First-principles data

Within PW91, c-HfO2 (remark: doubtful: it includes the strain energy of another functional's geometry) is found to have an energy per atom referenced to the Pca21 structure of 62.28 meV/atom.